Calculated properties

Na2CaCl4 in Cmmm by DFT-PBEsol -> mean atomic volume 25.9 Å³/atom